Calculated properties

## vanadium tungsten ruthenium boride VW2Ru5B2 (P4/mbm)
DFT (r2SCAN) results
theoretical band gap including spin-orbit coupling: 0.00 eV

## copper gold gallium antimonide Cu2Au4GaSb (R-3m)
DFT (r2SCAN) results
average partial charge on copper by Bader partitioning: 0.37 e
average partial charge on gold by Bader partitioning: -0.50 e
average partial charge on gallium by Bader partitioning: 0.75 e
average partial charge on antimony by Bader partitioning: 0.52 e

## PbSeCl (C2/m)
r²SCAN+rVV10 results
electron effective mass me* at 13° from a: 0.37 m_e
electron effective mass me* at 13° from the (001) normal: 1.7 m_e
electron mass parallel to the b-axis: 2.8 m_e

## BaAg2Sn2 intermetallic (C2/m)
DFT (r2SCAN) results
average partial charge on barium by Bader partitioning: 1.29 e
average partial charge on silver by Bader partitioning: -0.39 e
average partial charge on tin by Bader partitioning: -0.26 e

## Cs2HfBrCl5 (I4mm)
r²SCAN + spin-orbit coupling results
magnitude of the valence-band spin splitting: 0.00 meV
conduction-electron spin splitting: 0.00 meV

## silver chromium telluride AgCrTe2 (R3m)
hybrid DFT (HSE06) results
minimum electron effective mass m*e,min over all directions: 0.70 m_e
conduction-band effective mass along the heaviest axis: 2.3 m_e
DOS effective mass md* of the conduction band: 3.5 m_e
conduction band effective density of states Nc at 300 K: 1.6e+20 cm⁻³
hole effective mass mh*: 0.48 m_e
hole effective mass along the lightest direction: 0.37 m_e

## C5H6O3 (P212121)
r²SCAN+rVV10 results
mh* (∥ a): 6.8 m_e
hole effective mass along the c axis: 44 m_e

## BaCuIn intermetallic (Pnma)
DFT (r2SCAN) results
principal EFG component Vzz at the Ba site: 5.84 ×10²¹ V/m²
electric field gradient asymmetry η at the barium nucleus: 0.05
Ba quadrupolar coupling constant CQ (absolute value): 33.3 MHz
highest pure quadrupole resonance frequency of barium: 16.7 MHz
principal EFG component Vzz at the Cu site: 5.04 ×10²¹ V/m²
electric field gradient asymmetry η at the copper nucleus: 0.31

## LiTlCl4 (P-42c)
r²SCAN + spin-orbit coupling results
Eg (r2SCAN+SOC): 2.70 eV

## thallium nickel sulfide TlNiS (P2_1/c)
r²SCAN+rVV10 results
cell volume per atom: 21 Å^3/atom

## scandium indium selenide Sc4InSe6 (Cmcm)
DFT (r2SCAN) results
ρλ along the worst axis: 346 ×10⁻¹⁶ Ω m²

## AuCr2HS4 (P-6m2)
DFT (r2SCAN) results
average partial charge on gold by Bader partitioning: 0.18 e
average partial charge on chromium by Bader partitioning: 1.42 e
average partial charge on hydrogen by Bader partitioning: 0.25 e
average partial charge on sulfur by Bader partitioning: -0.82 e

## zinc chromium fluoride ZnCrF6 (R-3)
r²SCAN+U results
ab-plane effective electron mass: 15 m_e
electron effective mass along c: 15 m_e

## calcium vanadium sulfide CaV4S8 (Cm)
DFT (r2SCAN) results
V–S nearest-neighbor distance: 2.21 Å
Ca–S nearest-neighbor distance: 2.73 Å

## BaSrAg intermetallic (Pbca)
DFT (r2SCAN) results
5p-projected electron count per Ba site in the occupied bands: 6.0
mean energy of the filled barium 5p states measured from the Fermi level: -14.65 eV
4d-projected electron count per Ag site in the occupied bands: 9.9
mean energy of the filled silver 4d states measured from the Fermi level: -5.01 eV

## Fe7Al12 intermetallic (P-1)
DFT (r2SCAN) results
average QTAIM atomic volume of Fe: 21.0 Å³
average QTAIM atomic volume of Al: 9.2 Å³

## La3Pd4Al7 intermetallic (C2/m)
DFT (r2SCAN) results
average partial charge on lanthanum by Bader partitioning: 1.41 e
average partial charge on palladium by Bader partitioning: -2.29 e
average partial charge on aluminum by Bader partitioning: 0.70 e

## mercury gallium bromide HgGaBr (P3m1)
r²SCAN+rVV10 results
average partial charge on mercury by Bader partitioning: -0.02 e
average partial charge on gallium by Bader partitioning: 0.62 e
average partial charge on bromine by Bader partitioning: -0.59 e

## V2NiP3 (C2/m)
DFT (r2SCAN) results
average QTAIM atomic volume of V: 9.3 Å³
average QTAIM atomic volume of Ni: 10.2 Å³
average QTAIM atomic volume of P: 17.0 Å³

## C14H13NO (Pc)
r²SCAN+rVV10 results
electron mass parallel to the b-axis: 1.3 m_e
me* at 6° from c: 2.9 m_e
effective electron mass at 6° to the a* axis: 7.5 m_e

## Nb4C3 (R3m)
DFT (r2SCAN) results
ΔEf: -0.6 eV per atom

## C12H13NO6 (P-1)
r²SCAN+rVV10 results
splitting of the top two valence bands: 0.35 eV

## yttrium rhodium iridium silicide Y2RhIrSi2 (Pmc2_1)
DFT (r2SCAN) results
R at λ = 450 nm: 41 %
R at λ = 550 nm: 44 %
R at λ = 633 nm: 41 %
R at λ = 650 nm: 42 %

## thallium neodymium samarium sulfide Tl3NdSm2S6 (C2/m)
hybrid DFT (HSE06) results
remark: 4f levels left out
theoretical lowest direct bandgap: 2.70 eV
theoretical band gap including spin-orbit coupling: 2.17 eV
theoretical lowest direct energy gap with spin–orbit effects: 2.53 eV